Relaxed structures from a DFT study of these cases:
- (cyclopentadienyl)trimethoxohafnium adsorbed on a full inhibitor layer of acetylacetone (enol) (bound by Hacac + OH* → C5H7O2* + H2O; 3.3 per nm²) on amorphous HfO2 with 6.7 OH per nm²
- the reaction [C5H7O2]* + HfCp(OMe)3 → OMe* + [C5H7O2]Hf(C5H5)(OMe)2* (HfCp(OMe)3 = (cyclopentadienyl)trimethoxohafnium) at a full inhibitor layer of acetylacetone (enol) (bound by Hacac + OH* → C5H7O2* + H2O; 3.3 per nm²) on amorphous HfO2 with 6.7 OH per nm²
- the reaction O-H* + HfCp(OMe)3 → O-Hf(C5H5)(OMe)2* + MeOH (HfCp(OMe)3 = (cyclopentadienyl)trimethoxohafnium) at a full inhibitor layer of acetylacetone (enol) (bound by Hacac + OH* → C5H7O2* + H2O; 3.3 per nm²) on amorphous HfO2 with 6.7 OH per nm²
- the reaction O-H* + HfCp(OMe)3 → O-Hf(OMe)3* + CpH (HfCp(OMe)3 = (cyclopentadienyl)trimethoxohafnium) at a full inhibitor layer of acetylacetone (enol) (bound by Hacac + OH* → C5H7O2* + H2O; 3.3 per nm²) on amorphous HfO2 with 6.7 OH per nm²
- (cyclopentadienyl)trimethoxohafnium adsorbed on a full inhibitor layer of acetylacetone (enol) (bound by Hacac + OH* → C5H7O2* + H2O; 3.3 per nm²), less one molecule per cell, on amorphous HfO2 with 6.7 OH per nm²
- the reaction O-H* + HfCp(OMe)3 → O-Hf(C5H5)(OMe)2* + MeOH (HfCp(OMe)3 = (cyclopentadienyl)trimethoxohafnium) at a full inhibitor layer of acetylacetone (enol) (bound by Hacac + OH* → C5H7O2* + H2O; 3.3 per nm²), less one molecule per cell, on amorphous HfO2 with 6.7 OH per nm²
- the reaction [C5H7O2]* + HfCp(OMe)3 → OMe* + [C5H7O2]Hf(C5H5)(OMe)2* (HfCp(OMe)3 = (cyclopentadienyl)trimethoxohafnium) at a full inhibitor layer of acetylacetone (enol) (bound by Hacac + OH* → C5H7O2* + H2O; 3.3 per nm²), less one molecule per cell, on amorphous HfO2 with 6.7 OH per nm²
- the reaction O-H* + HfCp(OMe)3 → O-Hf(OMe)3* + CpH (HfCp(OMe)3 = (cyclopentadienyl)trimethoxohafnium) at a full inhibitor layer of acetylacetone (enol) (bound by Hacac + OH* → C5H7O2* + H2O; 3.3 per nm²), less one molecule per cell, on amorphous HfO2 with 6.7 OH per nm²

They can include metastable forms and reference structures, such as a clean host or a free molecule. Learned potentials proposed many of the starting structures, and made any amorphous part.

A slab (C15H32Hf28O66), relaxed in r2SCAN+rVV10 with the first 49 atoms held:
141
Lattice="11.0452 0 0 -0.3012 10.8186 0 0 0 30" pbc="T T F"
H 3.936 6.808 6
O 4.147 7.473 6.655
H 0.503 1.544 7.021
H 2.618 3.776 7.005
O 1.034 0.885 7.479
O 1.971 3.436 7.627
H 6.892 8.544 7.691
O 1.544 9.102 7.87
O 9.528 8.735 8.066
Hf 3.057 7.979 8.209
H 4.377 10.627 8.22
O 2.018 6.307 8.3
O 4.565 9.685 8.312
O 6.901 8.257 8.61
Hf -0.088 9.996 8.559
O 10.165 4.413 8.75
Hf 2.333 1.742 8.914
O 4.261 1.958 8.916
Hf 1.026 4.792 8.981
H 6.879 6.044 8.958
O 9.872 0.572 9.287
O 6.962 5.309 9.578
O 7.571 2.533 9.751
Hf 8.725 8.243 9.782
O 1.72 0.124 9.932
Hf 5.617 9.168 10.042
O 1.548 3.061 10.13
Hf 8.717 4.309 10.109
O 3.958 7.954 10.117
Hf 5.618 2.347 10.356
O 9.403 6.454 10.389
O 10.53 9.066 10.431
O 5.564 0.263 10.567
Hf 8.797 1.012 10.78
O 7.66 9.826 10.836
O 0.983 5.385 10.872
O 5.046 4.194 10.951
O 6.887 7.56 10.973
O 9.74 2.813 11.216
Hf 6.206 5.764 11.69
O 1.466 8.172 11.661
Hf 0.733 10.249 11.7
Hf -0.152 6.857 11.828
Hf 0.517 3.438 11.92
O 7.726 4.499 11.956
O 4.279 2.079 12.061
O 6.846 1.814 12.203
Hf 3.387 7.977 12.179
O 5.192 9.052 12.168
O 9.976 0.18 12.26
O 1.014 1.496 12.36
O 4.185 6.155 12.379
O 10.287 5.044 12.597
O 2.797 10.202 12.606
Hf 5.131 0.314 12.682
Hf 7.366 8.683 12.747
Hf 4.056 3.937 12.821
O 9.416 8.115 12.773
O 2.067 4.099 13.158
O 6.808 6.869 13.479
O 6.666 10.458 13.493
Hf 7.424 3.198 13.587
O 5.798 4.372 13.599
O 0.441 9.924 13.721
O 0.396 6.862 13.906
Hf 10.762 1.083 13.983
O -0.037 3.157 14.185
O 8.847 1.782 14.276
O 3.003 8.111 14.261
O 3.846 2.77 14.615
Hf 10.257 5.14 14.58
O 4.41 0.169 14.665
Hf 10.123 8.621 14.708
Hf 2.232 10.116 14.74
O 8.289 4.769 14.763
O 7.941 8.748 14.818
H 5.052 6.298 15.046
Hf 7.871 0.186 15.123
O 1.53 1.223 15.1
O 6.526 1.929 15.056
Hf 1.923 3.323 15.063
O 3.222 5.252 15.304
Hf 7.503 6.676 15.429
Hf 1.863 6.846 15.367
O 9.599 10.54 15.395
O 9.557 6.863 15.614
O 0.788 4.981 15.84
O 0.965 8.651 15.835
O 5.48 6.346 15.919
Hf 4.83 1.673 16.041
O 6.217 10.808 16.642
H 6.471 3.927 16.789
O 3.162 0.057 16.881
O 3.047 3.104 16.932
O 5.542 3.66 16.877
H 6.067 9.917 16.98
Hf 4.132 5.116 17.067
H 0.506 0.132 17.226
O 7.704 5.336 17.209
O 7.432 8 17.212
O 2.771 6.826 17.263
H 2.67 2.924 17.803
H 0.756 9.442 17.867
C 2.489 0.204 17.975
H 2.632 7.408 18.011
C 0.787 10.518 18.046
O 5.077 1.495 18.237
H 9.156 9.814 18.188
C 8.279 5.511 18.323
C 8.163 7.953 18.25
H 9.343 3.694 18.594
O 5.16 6.276 18.624
C 8.638 6.769 18.823
C 8.494 9.278 18.876
O 3.114 4.582 18.951
H 7.594 9.889 18.973
H 0.331 10.766 19.003
C 3.011 0.815 19.118
H 7.669 3.64 19.125
C 8.565 4.265 19.111
C 4.313 1.336 19.218
H 5.483 8.796 19.402
C 4.7 6.847 19.657
H 9.201 6.825 19.745
H 8.991 9.179 19.841
H 2.39 0.819 20.003
C 2.835 5.288 19.974
H 8.892 4.475 20.128
H 0.778 4.842 20.193
C 5.468 8.024 20.177
C 3.531 6.443 20.328
H 6.505 7.729 20.347
H 5.101 2.808 20.534
C 4.856 1.743 20.56
H 5.788 1.204 20.745
C 1.685 4.799 20.803
H 1.847 3.75 21.057
H 5.039 8.432 21.089
H 3.229 6.983 21.214
H 4.159 1.546 21.372
H 1.541 5.382 21.71

A slab (C23H46Hf29O69), relaxed in r2SCAN+rVV10 with the first 49 atoms held:
167
Lattice="11.0452 0 0 -0.3012 10.8186 0 0 0 32.5" pbc="T T F"
H 3.936 6.808 6
O 4.147 7.473 6.655
H 0.503 1.544 7.021
H 2.618 3.776 7.005
O 1.034 0.885 7.479
O 1.971 3.436 7.627
H 6.892 8.544 7.691
O 1.544 9.102 7.869
O 9.528 8.735 8.066
Hf 3.057 7.979 8.209
H 4.377 10.627 8.22
O 2.018 6.307 8.3
O 4.565 9.685 8.312
O 6.901 8.257 8.61
Hf -0.088 9.996 8.559
O 10.165 4.413 8.75
Hf 2.333 1.742 8.914
O 4.261 1.958 8.916
Hf 1.026 4.792 8.981
H 6.879 6.044 8.958
O 9.872 0.572 9.287
O 6.962 5.309 9.578
O 7.571 2.533 9.751
Hf 8.725 8.243 9.782
O 1.72 0.124 9.932
Hf 5.617 9.168 10.042
O 1.548 3.061 10.13
Hf 8.717 4.309 10.109
O 3.958 7.954 10.117
Hf 5.618 2.347 10.356
O 9.403 6.454 10.389
O 10.53 9.066 10.431
O 5.564 0.263 10.567
Hf 8.797 1.012 10.78
O 7.66 9.826 10.836
O 0.983 5.385 10.872
O 5.046 4.194 10.951
O 6.887 7.56 10.973
O 9.74 2.813 11.216
Hf 6.206 5.764 11.69
O 1.466 8.172 11.661
Hf 0.733 10.249 11.7
Hf -0.152 6.857 11.828
Hf 0.517 3.438 11.92
O 7.726 4.499 11.956
O 4.279 2.079 12.061
O 6.846 1.814 12.203
Hf 3.387 7.977 12.179
O 5.192 9.052 12.168
O 9.985 0.189 12.258
O 1.015 1.511 12.369
O 4.176 6.145 12.388
O 10.291 5.035 12.6
O 2.795 10.211 12.588
Hf 5.142 0.311 12.671
Hf 7.366 8.678 12.745
Hf 4.042 3.921 12.826
O 9.412 8.112 12.764
O 2.06 4.109 13.207
O 6.801 6.864 13.482
O 6.68 10.46 13.475
Hf 7.427 3.2 13.587
O 5.78 4.357 13.613
O 0.443 9.931 13.718
O 0.402 6.867 13.889
Hf 10.775 1.098 13.995
O 3.006 8.12 14.232
O 8.853 1.795 14.261
O -0.027 3.171 14.252
O 4.425 0.17 14.631
Hf 10.261 5.151 14.587
O 3.821 2.753 14.661
Hf 10.129 8.618 14.695
Hf 2.234 10.137 14.718
O 8.284 4.776 14.754
O 7.942 8.748 14.814
Hf 7.886 0.187 15.104
O 1.536 1.224 15.109
O 6.534 1.924 15.071
Hf 1.93 3.348 15.146
H 5.143 5.969 15.087
Hf 1.912 6.841 15.345
Hf 7.506 6.683 15.429
O 9.605 10.54 15.384
O 3.2 5.163 15.451
O 9.552 6.876 15.614
O 0.947 8.614 15.817
O 0.773 5.054 15.874
Hf 4.832 1.646 16.042
O 5.54 6.185 15.951
H 6.384 3.903 16.562
O 6.237 10.747 16.607
O 5.5 3.627 16.837
O 2.872 10.777 16.787
H 3.814 7.904 16.924
H 6.154 9.834 16.915
O 3.167 7.197 16.997
O 2.996 3.132 17.105
Hf 4.136 5.124 17.222
O 7.838 5.371 17.229
O 7.294 8.03 17.195
H 0.476 9.717 17.394
H 0.643 0.627 17.479
C 2.264 10.755 17.936
H 2.646 2.851 17.965
H 0.97 7.781 18.024
C 0.788 10.579 17.982
O 5.073 1.338 18.215
C 8.472 5.633 18.29
C 7.991 8.047 18.26
H 8.986 9.909 18.306
H 10.134 4.337 18.421
O 5.082 6.552 18.648
O 2.432 5.393 18.67
H 8.602 3.571 18.838
H 0.134 6.439 18.811
C 8.582 6.922 18.833
H 7.321 10.014 18.831
C 9.184 4.486 18.95
C 0.897 7.198 18.949
C 8.216 9.393 18.892
H 6.293 3.283 18.988
H 0.429 10.521 19.008
C 3.263 0.129 19.112
C 4.523 0.748 19.177
C 2.212 6.576 19.178
O 4.528 4.192 19.508
H 0.32 1.968 19.642
H 6.453 4.935 19.615
C 4.588 7.133 19.645
C 5.913 3.99 19.725
H 9.146 7.052 19.746
H 0.628 7.888 19.749
H 8.561 9.317 19.924
H 9.416 4.671 19.998
C 3.206 7.168 19.974
H 5.7 8.899 19.992
H 2.451 10.763 20.048
O 2.109 2.806 20.207
H 6.262 1.009 20.403
C 5.195 0.822 20.516
C 0.878 2.227 20.547
C 5.519 7.945 20.495
H 6.481 7.437 20.574
H 2.901 7.967 20.64
H 6.118 3.598 20.722
Hf 2.898 4.509 20.769
H 4.746 1.661 21.047
O 1.054 5.263 21.032
H 1.031 1.306 21.125
H 0.261 2.914 21.139
H 4.717 10.743 21.107
H 10.522 6.556 21.268
H 5.103 8.15 21.481
C 0.222 6.001 21.853
H 5.504 5.635 22.227
H 5.287 2.977 22.366
H 10.71 5.352 22.545
H 0.771 6.736 22.462
C 4.508 3.682 22.597
C 4.63 5.089 22.55
C 3.409 5.64 22.998
C 3.214 3.363 23.062
H 3.172 6.692 23.068
H 2.81 2.37 23.187
C 2.541 4.571 23.32
H 1.525 4.665 23.666

A slab (C23H46Hf29O69), relaxed in r2SCAN+rVV10 with the first 49 atoms held:
167
Lattice="11.0452 0 0 -0.3012 10.8186 0 0 0 32.5" pbc="T T F"
H 3.936 6.808 6
O 4.147 7.473 6.655
H 0.503 1.544 7.021
H 2.618 3.776 7.005
O 1.034 0.885 7.479
O 1.971 3.436 7.627
H 6.892 8.544 7.691
O 1.544 9.102 7.869
O 9.528 8.735 8.066
Hf 3.057 7.979 8.209
H 4.377 10.627 8.22
O 2.018 6.307 8.3
O 4.565 9.685 8.312
O 6.901 8.257 8.61
Hf -0.088 9.996 8.559
O 10.165 4.413 8.75
Hf 2.333 1.742 8.914
O 4.261 1.958 8.916
Hf 1.026 4.792 8.981
H 6.879 6.044 8.958
O 9.872 0.572 9.287
O 6.962 5.309 9.578
O 7.571 2.533 9.751
Hf 8.725 8.243 9.782
O 1.72 0.124 9.932
Hf 5.617 9.168 10.042
O 1.548 3.061 10.13
Hf 8.717 4.309 10.109
O 3.958 7.954 10.117
Hf 5.618 2.347 10.356
O 9.403 6.454 10.389
O 10.53 9.066 10.431
O 5.564 0.263 10.567
Hf 8.797 1.012 10.78
O 7.66 9.826 10.836
O 0.983 5.385 10.872
O 5.046 4.194 10.951
O 6.887 7.56 10.973
O 9.74 2.813 11.216
Hf 6.206 5.764 11.69
O 1.466 8.172 11.661
Hf 0.733 10.249 11.7
Hf -0.152 6.857 11.828
Hf 0.517 3.438 11.92
O 7.726 4.499 11.956
O 4.279 2.079 12.061
O 6.846 1.814 12.203
Hf 3.387 7.977 12.179
O 5.192 9.052 12.168
O 9.983 0.187 12.258
O 1.012 1.51 12.366
O 4.178 6.145 12.388
O 10.291 5.036 12.6
O 2.793 10.212 12.587
Hf 5.143 0.312 12.672
Hf 7.367 8.677 12.744
Hf 4.042 3.919 12.83
O 9.413 8.113 12.764
O 2.061 4.104 13.203
O 6.805 6.863 13.481
O 6.683 10.461 13.472
Hf 7.427 3.198 13.588
O 5.78 4.356 13.62
O 0.443 9.931 13.718
O 0.41 6.866 13.888
Hf 10.774 1.099 13.994
O 3.006 8.121 14.232
O 8.851 1.795 14.261
O -0.029 3.172 14.252
O 4.427 0.163 14.629
Hf 10.263 5.151 14.586
O 3.819 2.743 14.665
Hf 10.13 8.621 14.694
Hf 2.237 10.139 14.715
O 8.285 4.775 14.757
O 7.942 8.75 14.813
Hf 7.883 0.188 15.101
O 1.532 1.223 15.101
O 6.53 1.921 15.068
Hf 1.93 3.347 15.146
H 5.174 5.914 15.078
O 3.199 5.164 15.439
Hf 7.512 6.685 15.43
Hf 1.913 6.843 15.351
O 9.603 10.541 15.384
O 9.555 6.879 15.608
O 0.95 8.618 15.822
O 0.774 5.057 15.874
O 5.552 6.158 15.945
Hf 4.83 1.635 16.054
H 6.352 3.882 16.491
O 6.217 10.75 16.595
O 3.179 0 16.78
O 5.488 3.61 16.824
H 3.925 7.841 16.782
H 6.124 9.842 16.914
O 3.219 7.218 16.981
O 2.968 3.145 17.107
Hf 4.13 5.118 17.217
O 7.869 5.39 17.235
O 7.294 8.035 17.191
H 0.461 9.793 17.343
H 0.655 0.706 17.447
C 0.777 10.645 17.945
C 2.254 10.799 17.923
H 2.596 2.875 17.964
H 1.077 7.914 18.054
O 5.093 1.318 18.249
C 8.016 8.073 18.239
H 8.984 9.949 18.231
C 8.512 5.666 18.288
H 10.195 4.406 18.463
O 2.411 5.473 18.64
O 5.137 6.506 18.64
H 8.663 3.6 18.82
H 6.428 4.265 18.815
C 8.632 6.961 18.811
C 8.241 9.43 18.848
H 7.334 10.037 18.805
H 0.179 6.633 18.871
C 9.222 4.526 18.959
C 0.987 7.348 18.989
H 0.401 10.578 18.964
C 3.246 0.141 19.107
C 4.535 0.696 19.184
C 2.268 6.65 19.187
O 4.462 4.179 19.428
H 0.143 2.053 19.452
C 5.845 4.014 19.696
C 4.676 7.075 19.657
H 9.204 7.102 19.717
H 0.778 8.057 19.79
H 6.071 2.976 19.945
H 8.618 9.372 19.87
O 1.967 2.85 19.97
H 9.414 4.709 20.016
C 3.298 7.163 19.994
H 5.949 8.727 20.037
H 2.429 10.756 20.038
C 0.738 2.283 20.342
H 6.31 0.787 20.394
C 5.241 0.613 20.51
H 6.175 4.663 20.516
C 5.651 7.803 20.536
H 6.555 7.203 20.646
Hf 2.815 4.473 20.681
H 3.035 7.953 20.689
H 0.896 1.347 20.896
H 0.153 2.965 20.971
O 1.02 5.303 20.991
H 4.763 10.467 20.985
H 4.829 1.376 21.172
H 10.698 6.783 21.396
H 5.225 8.052 21.507
C 0.126 5.904 21.856
H 5.373 3.078 22.051
H 10.362 5.209 22.13
C 4.501 3.603 22.398
H 5.206 5.713 22.41
C 4.417 5 22.594
H 2.993 1.988 22.689
C 3.257 3.034 22.752
H 0.597 6.24 22.793
C 3.123 5.293 23.074
C 2.407 4.076 23.17
H 2.74 6.277 23.3
H 1.375 3.971 23.47
